Task: estimate the HSE06 on r2SCAN geometries result for a Ga atom (neighbours O at 1.82, 1.85, 1.92, 1.98 and 2.20 Å; nearest metal Ga at 2.73 Å; 3.27 Å from the defect) at an O vacancy holding one H (charge 0; as H on metal; the missing O was bonded to 2 Ga and 2 Zn; nearest metals Zn at 1.8 Å, Ga at 1.9 Å, Zn at 2.2 Å, Ga at 2.3 Å and Ga at 3.2 Å) in amorphous gallium zinc oxide with an atomic Ga:Zn ratio of 5:1 (remark: not checked against measurements; a learned potential made the glass; this method's Ga and In couplings were 30 to 70% too small in two measured radicals; the isotropic part lacks core polarization; this form is never the stable one in HSE06).
Answer: isotropic component of the ⁶⁹Ga hyperfine coupling tensor -41.4 MHz, smallest-magnitude principal value of the ⁶⁹Ga hyperfine tensor -40.3 MHz, ⁶⁹Ga hyperfine principal value (intermediate in magnitude) -41.0 MHz and ⁶⁹Ga hyperfine coupling A_zz (largest-magnitude principal value) -42.8 MHz

Q: What does DFT (r2SCAN) give for a Ga atom (neighbours O at 1.82, 1.84, 1.86 and 1.90 Å; nearest metal Zn at 2.82 Å; 3.23 Å from the defect) at an O vacancy (charge +1; the missing O was bonded to 2 Ga and 1 Zn; nearest metals Zn at 1.6 Å, Ga at 1.7 Å, Ga at 2.7 Å, Ga at 3.2 Å and Ga at 3.5 Å) in amorphous Ga-Zn oxide (Ga:Zn = 2:1) (remark: not checked against measurements; a learned potential made the glass; this method's Ga and In couplings were 30 to 70% too small in two measured radicals; the isotropic part lacks core polarization; this form is never the stable one in HSE06)?
A: The isotropic component of the ⁶⁹Ga hyperfine coupling tensor is -28.7 MHz, the smallest-magnitude principal value of the ⁶⁹Ga hyperfine tensor is -27.9 MHz, the ⁶⁹Ga hyperfine principal value (intermediate in magnitude) is -28.4 MHz and the ⁶⁹Ga hyperfine coupling A_zz (largest-magnitude principal value) is -29.8 MHz.

Q: What does DFT (r2SCAN) give for a Ga atom (neighbours O at 1.82, 1.87, 1.87 and 1.89 Å; nearest metal Ga at 2.82 Å; 2.04 Å from the defect) at an O vacancy (charge +1; the missing O was bonded to 3 Ga; nearest metals Ga at 1.9 Å, Ga at 2.0 Å, Ga at 2.2 Å, Ga at 3.1 Å and Ga at 3.3 Å) in amorphous Ga2O3 (remark: not checked against measurements; a learned potential made the glass; this method's Ga and In couplings were 30 to 70% too small in two measured radicals; the isotropic part lacks core polarization; this form is never the stable one in HSE06)?
A: The isotropic component of the ⁶⁹Ga hyperfine coupling tensor is 157 MHz, the smallest-magnitude principal value of the ⁶⁹Ga hyperfine tensor is 148 MHz, the ⁶⁹Ga hyperfine principal value (intermediate in magnitude) is 149 MHz and the ⁶⁹Ga hyperfine coupling A_zz (largest-magnitude principal value) is 174 MHz.

Task: estimate the DFT (r2SCAN) result for a Ga atom (neighbours O at 1.85, 1.89 and 1.90 Å; H at 1.66 Å; nearest metal Ga at 2.75 Å; 1.66 Å from the defect) at an O vacancy holding one H (charge 0; as H on metal; the missing O was bonded to 3 Ga; nearest metals Ga at 1.8 Å, Ga at 1.9 Å, Ga at 2.2 Å, Ga at 3.3 Å and In at 3.9 Å) in amorphous indium gallium oxide with an atomic In:Ga ratio of 1:5 (remark: not checked against measurements; a learned potential made the glass; the structure isn't a minimum in HSE06; this method's Ga and In couplings were 30 to 70% too small in two measured radicals; the isotropic part lacks core polarization; this form is never the stable one in HSE06).
Answer: isotropic component of the ⁶⁹Ga hyperfine coupling tensor 224 MHz, smallest-magnitude principal value of the ⁶⁹Ga hyperfine tensor 207 MHz, ⁶⁹Ga hyperfine principal value (intermediate in magnitude) 210 MHz and ⁶⁹Ga hyperfine coupling A_zz (largest-magnitude principal value) 255 MHz